compound & system & method & remark & common logarithm of an upper bound on the high-pressure-limit rate constant in s⁻¹ at 200 °C & common logarithm of an upper bound on the high-pressure-limit rate constant in s⁻¹ at 300 °C & common logarithm of an upper bound on the high-pressure-limit rate constant in s⁻¹ at 400 °C \\
\hline
gas-phase reaction Be(NEt2)2 → Be(NEt2) + NEt2 & - & a collision-limit estimate on r2SCAN-D4//PBE0-D3(BJ) & not checked against measurements & -24.3 & -16.6 & -11.2 \\
gas-phase reaction Ru(dmamp)2 → Ru(dmamp) + dmamp & dmamp: 1-dimethylamino-2-methyl-2-propoxo & a collision-limit estimate on ωB97M(2)//PBE0-D3(BJ) & not checked against measurements; a ground state's spin is unsure & -36.1 & -25.9 & -18.8 \\
gas-phase reaction AsH2(NMe2) → AsH2 + NMe2 & - & a collision-limit estimate on ωB97M(2)//PBE0-D3(BJ) & not checked against measurements & -7.1 & -2.7 & 0.4 \\
the gas-phase reaction [RuCp(CO)2]2 → 2 RuCp(CO)2 & - & a collision-limit estimate on PBE0-D3(BJ) & not checked against measurements & -2.4 & 1.6 & 4.4 \\
gas-phase reaction Ru(C6H6)(dmbd) → Ru(dmbd) + C6H6 & dmbd: 2,3-dimethylbutadiene & a collision-limit estimate on PBE0-D3(BJ) & not checked against measurements & -13.3 & -7.7 & -3.7 \\
gas-phase reaction La(NEtMe)3 → La(NEtMe)2 + NEtMe & - & a collision-limit estimate on r2SCAN-D4//PBE0-D3(BJ) & not checked against measurements & -14.2 & -8.1 & -3.9 \\
gas-phase reaction TiF2 → TiF + F & - & a collision-limit estimate on PBE0-D3(BJ) & not checked against measurements & -50.5 & -38.9 & -30.7 \\
gas-phase reaction Fe(dmbd)(CO)3 → Fe(dmbd)(CO)2 + CO & dmbd: 2,3-dimethylbutadiene & a collision-limit estimate on CCSD(T)//PBE0-D3(BJ) & not checked against measurements; a ground state's spin is unsure; a large T1 diagnostic & -3.7 & 0.4 & 3.2 \\